DFT results

transition-state theory on optB88-vdW//r2SCAN+rVV10 gives the reaction O-H* + MoO2Cl2 → O-MoO2Cl* + HCl at a full inhibitor layer of butanethiol (bound by BuSH + OH* → C4H9S* + H2O; 3.8 per nm²), less one molecule per cell, on hydroxyl-covered (-111) face of monoclinic-phase HfO2 with 2.3 singly coordinated and 2.3 bridging OH species per nm² (supercell area 1.31 nm², p_gas = 10 Pa) (remark: not checked against measurements; from a constrained structure, not a true saddle; with estimated vibrations) a log10 of the net rate per site in s⁻¹, ignoring competing reactions (250 °C) of -0.9, a log10 of the net rate per site in s⁻¹, ignoring competing reactions (400 °C) of 2.1 and a log10 of the net rate per site in s⁻¹, ignoring competing reactions (550 °C) of 2.2.